Computed values

HSE06+D3 gives S₁₀As₈O₁₂ (No. 8) a cell volume per atom of 20.3 Å³ per atom.
rev-vdW-DF2 gives YI₂ (No. 139) a formation energy from the elements of -1.22 eV/atom.
r²SCAN+rVV10 gives Co₂NiCaO₆(11-20) (No. 162) (NM calculation) (remark: perhaps lowered by a distortion) a surface energy γ of 1.66 J m-2.
DFT-r2SCAN gives Ru₂PrSi₂(001) (No. 139) a work function φ of 2.08 eV.
r²SCANh gives ZnTeO₃ (zinc tellurite) (No. 62) a calculated smallest valence-to-conduction band separation at the same k-point of 4.56 eV, a calculated band gap with SOC of 4.38 eV, a density of 6.57 g/cm³ and a decomposition energy (negative if stable) of 71 meV per atom. Measurements on ZnTeO3 (Pbca) find a density of 5.31 g/cm³ (experimental, not X-ray density).
Eliashberg theory (on r²SCAN's linear response, with PBEsol's spin-orbit correction) predicts that HfTi3N4 (Pm-3m) has a coherence length ξ of the defect-free superconductor of 37 nm, a λ⟨ω²⟩ (r2SCAN, with any SOC correction) of 1137 meV² and a logarithmic moment ω_log of the Eliashberg spectral function at the r2SCAN level, after any spin-orbit correction of 27.5 meV.
DFT-r2SCAN predicts that MgBiLaSiO₆ (No. 4) has a formation energy from the elements of -2.76 eV/atom.
DFT-HSE06 predicts that ordered AlAs₀.₂P₀.₈ (No. 82) has a total magnetic moment per atom of 0.00 μB per atom.
r²SCAN, with HSE06's ε∞ predicts that Gd5Sc3O12 (P1) has a static εr of 14.7.
Boltzmann equation in the hybrid HSE06 predicts that Ga₂InP₃ (No. 119) (temperature: 300) has an average κL at room temperature (HSE06, BTE) of 52.55 W/m-K, a lowest principal lattice thermal conductivity (LTC) at room temperature from an HSE06 phonon BTE calculation of 38.85 W/m-K, a max-to-min anisotropy ratio of the phonon thermal conductivity at room temperature from HSE06 BTE calculations of 1.53, a mean relative phonon linewidth at room temperature (BTE, HSE06) of 0.39 % and a HSE06 BTE fraction of phonon thermal conductivity arising from intermode tunneling at room temperature of 0.11 %.
DFT-r2SCAN predicts that Pd₂Li₃ (No. 166) has an electrical resistivity due to phonon scattering at room temperature in the direction of highest conductivity, calculated with r²SCAN of 6.57 μΩ cm, a ratio of the largest to the smallest principal resistivity calculated with r2SCAN of 1.75, a r2SCAN electron-phonon resistivity at 77 K in the Ziman approximation of 1.61 μΩ cm, a r2SCAN phonon-limited TCR at room temperature of 0.373 % per K, a τ_Drude(300 K) of 22.6 fs and a plasma energy ħω_p (r2SCAN) of 4.84 eV.
optB86b-vdW predicts that Ag₂Bi₄O₉C (No. 42) has a density of 8.47 g/cm³ and a decomposition energy (negative if stable) of 35 meV per atom.
DFT-r2SCAN predicts that VWO4 (C2/m) has a calculated bandgap of 0.00 eV.
DFT-PBEsol gives Na2Al4O7 (P-3) a density of 3.28 g/cm³ and a decomposition energy (negative if stable) of 36 meV per atom.
DFT-r2SCAN predicts that Pb₂Pd₃Sb (No. 194) has a cell volume per atom of 21.6 Å³ per atom.
r²SCAN+U predicts that MnNiO₂F₂ (No. 13) has a formation energy from the elements of -2.03 eV/atom.
r²SCAN+rVV10 predicts that Bi₂GeTeO₈ (No. 2) has a density of 8.55 g/cm³, a decomposition energy (negative if stable) of 22 meV per atom and an E_coh per atom of 4.33 eV/atom.
rev-vdW-DF2 gives ordered Sr₀.₅Ca₁.₅BiO (No. 42) a formation energy from the elements of -1.92 eV/atom.
Boltzmann equation in PET-MAD, on a structure that the potential relaxed and DFT didn't, with Li's mass set to 23 gives Li₂Ge₂O₅ (lithium digermanate) (No. 44) (temperature: 300, mass of: Li, mass: 23.0) an average lattice thermal conductivity at room temperature from the Boltzmann transport equation (machine-learned potential, mass of one element changed) of 16.15 W/m-K, a largest principal value of the MLIP-BTE lattice thermal conductivity tensor at room temperature after mass substitution on one element of 32.43 W/m-K, a lattice thermal conductivity along the least conductive direction at room temperature (BTE, machine-learned potential, atomic mass of one element changed) of 6.59 W/m-K, a lattice thermal conductivity anisotropy ratio κ_max/κ_min at room temperature (BTE, machine-learned potential, one element's mass changed) of 4.92, an average isotopically pure lattice thermal conductivity at room temperature (BTE, machine-learning potential, atomic mass of one element changed) of 16.89 W/m-K and a phonon ⟨Γ/ω⟩ at room temperature (MLIP, BTE, modified mass for one element) of 1.39 %.
r²SCAN+rVV10, from the optical spectrum gives PoTe (No. 225) a free-carrier plasma energy of 11.03 eV.
DFT-r2SCAN predicts that Ga₂MgSiAs₄ (No. 17) (remark: the doped crystal may be unstable) has an e-ph coupling parameter for 0.1 excess electrons per atom using the r²SCAN functional of 0.72, an Allen-Dynes logarithmic average frequency ωln for n-type doping of 0.1 carriers per atom, calculated with r2SCAN of 11.7 meV, a superconducting Tc from an anisotropic r2SCAN calculation with 0.1 extra electrons/atom of 4.6 K and a Tc at 0.1 e/atom electron doping (r2SCAN) of 4.5 K.
DFT-r2SCAN gives Ga₂GeB₂O₈ (No. 14) a cell volume per atom of 9.0 Å³ per atom.
r²SCAN+rVV10 predicts that PbSe (lead(II) selenide) (No. 141) has a density of 8.22 g/cm³ and an E_coh per atom of 3.54 eV/atom. Experimentally, PbSe (Fm-3m) has a cohesive energy of 523 kJ/mol, or 2.71 eV per atom (heats of formation). Experimentally, PbSe (NaCl type, Fm-3m) has a density of 8.274 g/cm³ (300 K).
HSEsol gives Sn2GeRuS4 (P1) a calculated bandgap of 1.96 eV.
DFT-r2SCAN gives Cd₂Hg₁₅Cs₂ (No. 166) an ωp,mid/ωp,max (principal values) of 0.88, a solar absorptance αs (flat surface) of 41 %, a visible light transmittance of a film 10 nm thick of 19 %, a quasi-static Q_LSPR (−ε1/ε2) at 633 nm of 0.08, a power reflection coefficient at 633 nm of 59 % and a ΔR between polarizations at 633 nm of 12 points.
DFT-r2SCAN gives Cd₄MgGe₂Te₄Se₃ (No. 156) a shear modulus μ of 17 GPa and an E of 44 GPa.
r²SCAN+rVV10 gives LiAlN₄ (No. 31) a cell volume per atom of 10.6 Å³ per atom.
DFT-r2SCAN gives Sn₂InTe₂Se(010) (No. 44) a work function φ of 4.33 eV.
phonons alone in r²SCAN, at 300 K predicts that rock-salt InP (Fm-3m) has a conduction-electron mean free path at room temperature calculated with r2SCAN plus any correction for spin-orbit interaction of 2.9 nm and a phonon-limited electrical resistivity at room temperature of 40.39 μΩ cm.
DFT-HSE06 gives Si₃P₄ (No. 12) a calculated smallest valence-to-conduction band separation at the same k-point of 1.43 eV.
r²SCAN+U predicts that ordered K₀.₅Na₀.₅MoO₂ (No. 166) has a total magnetic moment per atom of 0.00 μB per atom.
DFT-r2SCAN gives NbLiN₂ (No. 141) a formation energy from the elements of -1.13 eV/atom.